First-principles data

CaIn2O4 (P21/m) / DFT-r2SCAN / static dielectric constant 13.6
double perovskite Ba2MgWO6 (Fm-3m) / DFT-r2SCAN / static dielectric constant 20.6; vs experiment: static permittivity 19 (complex perovskite, at microwave frequency)
Ba$_{4}$Sr$_{2}$Se$_{3}$Te$_{3}$ (P$\bar{1}$, No. 2) / DFT-PBEsol / static dielectric constant 13.2
MgCd$_{2}$HgS$_{4}$ (Pm, No. 6), [001] axis strained uniaxially by +2.4% / DFT-PBEsol (remark: doubtful) / static dielectric constant 10.6
wurtzite magnesium telluride, [11$\bar{2}$0]–[1$\bar{1}$00] shear strain: +4.5% / AM05 / static dielectric constant 7.9; vs experiment: unstrained MgTe (β, wurtzite, P63mc): static permittivity 6.1
Mg$_{2}$ZnCdSe$_{4}$ (Cm, No. 8), (010) in-plane biaxial strain of +1% / DFT-PBEsol / static dielectric constant 8.9
Li$_{4}$OI$_{2}$ (I4/mmm, No. 139), at the lattice parameters of Li$_{4}$OBr$_{2}$ / DFT (LDA) / static dielectric constant 9.2
powellite (calcium molybdenum oxide), ε = +2% along [001], all other strain components zero / DFT-r2SCAN / static dielectric constant 11.0; vs experiment: unstrained CaMoO4 (I41/a): static permittivity 10.8 (ceramic, microwave frequency)
SrSiO3 (P212121) / DFT-PBEsol / static dielectric constant 10.6; vs experiment: SrSiO3 (C2/c): static permittivity 7 (approximate value)
LaAlSe$_{2}$ (Pmn2$_{1}$, No. 31) / DFT-PBEsol / static dielectric constant 27.2
CsCl-type potassium hydride (Pm$\bar{3}$m, No. 221), (001) in-plane biaxial strain of -2.4% / r²SCAN+D4 / static dielectric constant 8.6
Ba$_{2}$La$_{2}$NaAgS$_{6}$ (Amm2, No. 38) / DFT-PBEsol / static dielectric constant 16.7
LaInTe$_{2}$ (R3m, No. 160), [11$\bar{2}$0] axis strained uniaxially by -1% / DFT-r2SCAN / static dielectric constant 29.2
Ca6TiO8 (Fm-3m) / DFT-PBEsol / static dielectric constant 16.5
NaAl$_{2}$S$_{3}$I (Cm, No. 8) / DFT-r2SCAN / static dielectric constant 6.6
CsCdCl$_{2}$Br (P4/mmm, No. 123) / r²SCAN+D4 / static dielectric constant 10.9